{"compound": "Ta(110) (clean surface)", "system": "ordered monolayer of the thiol C6H5F9S (R-SH → RS* + ½ H2, R = 1H,1H,2H,2H-perfluorohexyl), 3.72 molecules per nm², 2 per cell", "method": "optB88-vdW on rev-vdW-DF2 geometries", "remark": "this kind of calculation missed its lab check; such changes were mostly too negative; noisy by about 0.05 eV", "change in work function on coating [eV]": -0.43}
{"compound": "bare rutile SnO2(110)", "system": "ordered monolayer of the carboxylic acid C7H5F9O2 (R-COOH → RCOO* + H*, R = 1H,1H,2H,2H-perfluorohexyl, H* on a surface anion), 2.33 molecules per nm², 1 per cell", "method": "BEEF-vdW on rev-vdW-DF2 geometries", "remark": "this kind of calculation missed its lab check; sensitive to the slab's thickness; such changes were mostly too negative", "change in work function on coating (the step in the vacuum level, with no band bending) [eV]": -0.77}
{"compound": "bare rutile TiO2(110)", "system": "ordered monolayer of the thiol C12H10S (R-SH → RS* + H*, R = biphenyl-4-yl, H* on a surface anion), 5.23 molecules per nm², 2 per cell", "method": "optB88-vdW on rev-vdW-DF2 geometries", "remark": "this kind of calculation missed its lab check; sensitive to the slab's thickness; such changes were mostly too negative; not every molecule is bonded to the surface; protons moved, so the layer isn't quite the equation's product; may be far off, as the layer closes the slab's gap", "change in work function on coating (the step in the vacuum level, with no band bending) [eV]": -0.89}
{"compound": "Cu(110) (clean surface)", "system": "ordered monolayer of the amine C10H6F17N (R-NH2 → RNH2*, R = 1H,1H,2H,2H-perfluorodecyl), 2.79 molecules per nm², 1 per cell", "method": "BEEF-vdW on rev-vdW-DF2 geometries", "remark": "this kind of calculation missed its lab check; such changes were mostly too negative; a thicker slab binds a little more weakly", "change in work function on coating [eV]": -0.94}